Computed values

We ran HSE on MnBrF (#11) and found that its sizes of the largest moments within atomic spheres (Mn) is 4.21 μB.